First-principles data

NaHSe in C2/m / M06-HF (remark: doubtful) / k at 193 nm: 0.000
ordered Ta$_2$Se$_{0.25}$S$_{0.75}$ in I4mm, No. 107, under 12 GPa / r²SCAN+rVV10 / k at 193 nm: 2.491